Computed values

[PET-MAD-S 1.6 (machine-learned potential)] Mo₂W₂TaC₅ in P-6m2, no. 187, P-6m2 ordering, 13% unlike pairs: shear modulus (Hill average) = 199.6 GPa, Young's modulus (Hill average) = 487.8 GPa, highest zone-centre vibration of the computed cell = 787.4 cm⁻¹, energy relative to the P3m1 order with 20% unlike pairs = -0.800 meV/atom